DFT results

Crystal & Space group & Case & Functional & Electron effective mass m* [m_0] \\
\hline
Mg3ZnO4 & Cmmm & -0.8% uniaxial strain along [010] & DFT (PBE) & 0.30 \\